Na2MgSiTe4 (I-42m), on the lattice of Na2MgSiSe4 by vdW-DF2 (remark: without LO-TO splitting) -> highest zone-center phonon 360 cm⁻¹
NaBeAs (P-6m2, No. 187) by DFT-r2SCAN (remark: without LO-TO splitting) -> highest zone-center phonon 587 cm⁻¹
ZrNbVN3 (P6322) by DFT-PBEsol (remark: without LO-TO splitting) -> highest zone-center phonon 585 cm⁻¹
Sn3Pb3Si2 (P3m1, No. 156) by MACE-MPA-0 (machine-learned potential) (remark: without LO-TO splitting) -> highest zone-center phonon 338 cm⁻¹
Ta2Co (I4/mcm), +2% biaxial strain in the (110) plane by DFT-r2SCAN (remark: without LO-TO splitting) -> highest zone-center phonon 305 cm⁻¹
SrRh2B2N (I4/mmm), at 2.5 GPa by DFT-HSE06 (remark: without LO-TO splitting) -> highest zone-center phonon 1203 cm⁻¹
Ca3Zn2Ga (P4/mmm, No. 123) by DFT-HSE06 (remark: without LO-TO splitting) -> highest zone-center phonon 183 cm⁻¹
ZnPd2Cu (Fm-3m, No. 225), +1.6% biaxial strain in the (110) plane, other dimensions held by DFT-HSE06 (remark: without LO-TO splitting) -> highest zone-center phonon 198 cm⁻¹